When the In-F pair (In_{Ga}–F_{N}) in wurtzite gallium(III) nitride (charge +1, spin 1/2, about Cs symmetry, nucleus: Ga with 4 N at 1.93 to 1.97 Å, 5.52 Å from the atom with the most spin, mean of 2 alike) is calculated with HSE (remark: this charge is never the stable one), the ⁶⁹Ga nuclear quadrupole coupling eQV_zz/h is 8.59 MHz, the quadrupolar asymmetry parameter η_Q is 0.79, the Voronoi atomic spin population ρ is 0.003 electrons, the local s-channel spin population (PAW-sphere projection) is 0.001 electrons and the l = 1 component of the spin population in the atom's PAW sphere is 0.001 electrons. We ran PBEsol on HSE06 geometries on the Zn-S pair (Zn_{Ga}–S_{O}) in beta-gallium(III) oxide [C2/m] (charge 0, spin 1/2, on the Ga site with 4 O at a mean 1.84 Å and the O site with 3 Ga at a mean 1.91 Å, about Cs symmetry, nucleus: Ga with 5 O at 1.94 to 2.12 Å and 1 S at 2.32 Å, 2.32 Å from the atom with the most spin, mean of 2 alike) (remark: this charge is never the stable one; the sign means little, as η is near 1) and found that its ⁶⁹Ga nuclear quadrupole coupling eQV_zz/h is -10.2 MHz.